DFT results

Crystal; Space group; Case; Functional; Result
Mg2Cd2SeTe3; R3m; -; HSE03; "computed largest energy gap near the Fermi level 1.754 eV; computed HOMO-LUMO gap 1.754 eV"
Hf3PtS8; -; neutral Hf vacancy (site 1 of 2) in a sheet, 36-atom cell; DFT (LDA); WF 6.45 eV